DFT results

## copper (space group Fm-3m), substitutional Mo-F pair (both on Cu sites), 108-site supercell
DFT (r2SCAN) results
pair separation r(Mo–F) for the most stable structure identified: 2.10 Å